First-principles data

Calculations on the (311) surface of Au2ZrAl (space group Fm-3m) with r2SCAN+rVV10 (remark: perhaps lowered by a distortion) yield a specific surface energy of 1.60 J/m2.